the reaction cyclo[CH(SiCl3)CHCHCHCH]* → cyclo[CH(SiCl2)CHCHCHCH]* + Cl* on Si-terminated TaSi2(10-12); rev-vdW-DF2 (remark: this method missed its lab check); forward activation barrier from the adsorbed reactant: 1.39 eV; transition-state energy relative to the gas-phase reactant: 0.09 eV